Simulation summary

| crystal | space group | case | functional | remark | result | expt. |
|---|---|---|---|---|---|---|
| 21R-carborundum | - | +3.6% uniaxial deformation along [1-100] | DFT-r2SCAN | - | mean strain normal to the load axis -0.447 % | - |
| PdAu2InSb | P3m1 | - | MS-PBEl | - | density of states within about 0.2 eV of the Fermi energy 0.346 states/eV per atom | - |
| ordered K0.5Li0.5F | R-3m | - | DFT-HSE06 | doubtful: it includes the strain energy of another functional's geometry | formation energy from the elements -2.8 eV per atom | - |
| molybdenum germanide (MoGe) | Pm-3m | - | DFT-HSE06 | - | calculated E_g 0.0 eV | - |
| RhRu2Al3 intermetallic | P4/mmm | - | DFT-r2SCAN | - | ρ(300 K) 8 micro-ohm cm | - |
| Cu2AuIn | P4/mmm | - | DFT-PBEsol | - | mean atomic volume 15 Å^3/atom | - |
| ordered Zn0.5Cd0.5At2 | I-4 | 1/1 superlattice | DSH | - | calculated E_g 3.2 eV | - |
| ordered MgMnSe0.5Te1.5 | P-4m2 | lattice parameters set to Mg2Zn2SeTe3 values | r2SCAN+rVV10 | - | magnetization M 1.2 μB per atom | - |
| RhSn2 intermetallic | I4/mcm | (001) plane strained biaxially by -1% | DFT-HSE06 | - | calculated E_g 0.0 eV | unstrained RhSn2 (C16, I4/mcm): band gap = 0 eV (a metal, no gap) |
| AlGa | P-6m2 | on the lattice of MgGa | DFT-HSE06 | - | calculated E_g 0.0 eV | - |
| SrMgGa2Al intermetallic | I-4m2 | - | DFT-r2SCAN | - | mean atomic volume 22 Å^3/atom | - |
| CdB2GeO6 | R-3 | lattice parameters set to MgB2GeO6 values | DFT-r2SCAN | without LO-TO splitting | highest phonon wavenumber at q = 0 (without LO–TO splitting) 1349 cm⁻¹ | - |